With DFT (PBE), we obtain for CNTaTi in Cm, #8 (remark: doubtful: it includes the strain energy of another functional's geometry) an enthalpy of formation of -1.16 eV/atom.

With DFT (PBEsol), we obtain for CaMnSSe in Cm (-0.8% uniaxial strain along [100]) a net magnetic moment μ of 0.00 Bohr magnetons per atom.

With r2SCAN meta-GGA, we obtain for In9La2Mg in P-3m1, #164 (+3% (0001) biaxial strain) a calculated band gap of 0.00 eV.

With PET-OMat-S (machine-learned potential), we obtain for Ga2AlAs2Sb in P3m1 (+1.5% uniaxial strain along [11-20]) a strain energy per atom of 1.429 meV atom⁻¹ and a uniaxial stress (tension positive) of 1.220 GPa.

When Mg0.5Zn0.5O (alloy) is measured, the band gap is 4.5 eV (film). Calculations on ordered Mg0.5Zn0.5O in P3m1, #156 (P3m1-ordered, unlike-pair fraction 50%) with DFT-LDA yield a calculated band gap of 1.82 eV.

Calculations on an atomically thin sheet of NbReS4 with DFT (PBEsol) yield an average nearest-neighbor distance of 2.389 Å, an out-of-plane distance between the outermost atoms of 3.190 Å, a lattice parameter along the a axis of 3.165 Å, a b-axis length of 5.485 Å and an average Re-site bond length (6 nearest neighbors) of 2.382 Å.

Calculations on AlAsGaSb in Pmm2, #25 (at the lattice parameters of GaAlPSb) with DFT (PBEsol) yield a min. optical phonon freq. at Γ (imag. as negative) of 53.87 cm⁻¹.

With PBE+D3(BJ), we obtain for ordered WS0.25Se1.75 in P3m1, #156 an electron effective mass m* of 0.50 m₀.